yttrium niobium nitride YNbN2 in P-6m2, No. 187
functional: MACE-MPA-0 (machine-learned potential)
volume: 12.5 Å³ per atom

Sn6Te5Se in C2/m, No. 12
functional: LMBJ
computed smallest direct gap: 0.164 eV

Al4P2AsSb in P3m1, No. 156
functional: optPBE-vdW
remark: without LO-TO splitting
top optical phonon: 418 cm⁻¹

lithium sodium aluminum selenide LiNaAl2Se4 in Pmm2, No. 25
functional: DFT (r2SCAN)
volume: 24.7 Å³ per atom

titanium hafnium oxide Ti2Hf2O7 in C2/m, No. 12, in the Lu2Hf2O7 lattice
functional: MGGAC
largest spin moment on one atom: 0.927 μB

iron chromium tin oxide FeCr2SnO6 in R3, No. 146
functional: DFT (r2SCAN)
net moment: 0.20 μB per atom

zirconium titanium silicide ZrTiSi in P4/nmm, No. 129
functional: DFT (r2SCAN)
computed band gap: 0.00 eV

CsNa2AgO2 in I4/mmm
functional: hybrid DFT (HSE06)
remark: doubtful: it includes the strain energy of another functional's geometry
energy of formation: -0.94 eV per atom

WAu4 intermetallic in I4/m, No. 87
functional: r²SCAN+rVV10
volume: 16.8 Å³ per atom

cesium potassium lithium antimonide CsKLiSb in P21/m, No. 11
functional: DFT-PBEsol
transverse speed of sound in a polycrystal: 1.474 km/s
elastic Debye temperature: 146.0 K

calcium zinc silicide CaZn2Si2 in I4/mmm, No. 139
functional: DFT (r2SCAN)
remark: doubtful
volume: 17.9 Å³ per atom

Ti2SiGe in Pmmm, No. 47
functional: DFT-PBEsol
volume: 14.9 Å³ per atom